{"compound": "Zn2SnGeP4", "space_group": "I-4", "method": "vdW-DF3-opt1", "volume [Å3/atom]": 21.2}
{"compound": "rhombohedral Hg₄Zn₃Se₂Te₅", "space_group": "R3m", "system": "(112̄0) plane strained biaxially by +1.6%", "method": "DFT-PBEsol", "volume [Å3/atom]": 30.5}
{"compound": "Na2LiPSe4", "space_group": "I-4", "method": "DFT (LDA)", "volume [Å3/atom]": 23.4}
{"compound": "Ba3CoN2O", "space_group": "P4/mmm", "method": "hybrid DFT (HSE06)", "volume [Å3/atom]": 21.8}